Simulation summary

crystal  space group  system  method  energy difference ΔE with respect to the C2 arrangement having 100% dissimilar-atom pairs [meV atom⁻¹]
LaYSi2O7  C2/c  C2 order with 33% unlike pairs  r²SCAN  22.15